Simulation summary

According to r²SCAN, Sr2Ag2TeSBr2 (Imma) (remark: doubtful: the cell and its end members may not have kept one structure) has an energy of mixing from SrAgTeBr and SrAgSBr in the P4/nmm structure of 11.04 meV/atom.